With r2SCAN+rVV10, we obtain for orthorhombic germanium(II) sulfide in Pnma a mass density of 4.12 g/cm³, an energy relative to competing phases of 20 meV atom⁻¹ and a cohesive energy of 3.85 eV atom⁻¹. Experimentally, it has a density of 4.24 g/cm³ (orthorhombic) and a cohesive energy of 715 kJ/mol (heats of formation).

With r2SCAN+rVV10, we obtain for α-PbSnF4 in P4/nmm a mass density of 7.12 g/cm³, an energy relative to competing phases of -12 meV atom⁻¹ and a cohesive energy of 4.21 eV atom⁻¹. Measurements on it find a density of 6.57 g/cm³ (tetragonal, X-ray density).